DFT results

GGA-PBEsol predicts that the (10-10) surface of GdAgSi (space group P-62m) (12.1 Å film) has a net magnetization of 2.3 μ_B/atom.
r²SCAN predicts that the (111) surface of L12 MnPd3 (space group Pm-3m) (11.1 Å film) has a net magnetization of 1.3 μ_B/atom.
GGA-PBEsol predicts that Co11Pb5 (space group Pm-3m) has a net magnetization of 0.9 μ_B/atom.
PBEsol+SOC gives AuCoF6 (space group No. 2) a net magnetization of 0.5 μ_B/atom.